DFT results

| Compound | Space group | System | Theory | Remark | Average mass-only phonon-defect scattering rate at 0.5 THz [ns⁻¹] | Average mass-only phonon-defect scattering rate at 1 THz [ns⁻¹] | Average mass-only phonon-defect scattering rate at 1.5 THz [ns⁻¹] | Average mass-only phonon-defect scattering rate at 2 THz [ns⁻¹] | Average mass-only phonon-defect scattering rate at 3 THz [ns⁻¹] | Average mass-only phonon-defect scattering rate at 4 THz [ns⁻¹] |
|---|---|---|---|---|---|---|---|---|---|---|
| rhombohedral ZnInGaO4 | R3m | Pb on the Ga site, ordered approximant, net defect charge +1 e, 1×10²⁶ defects/m³, e-ph scattering omitted | PBEsol (partly with r2SCAN force constants) + T-matrix and Boltzmann transport | the same calculation in r2SCAN missed its lab check on dopants that give free carriers; the real, disordered material conducts heat much less well | 0.026 | 0.49 | 3.6 | 14 | 35 | 35 |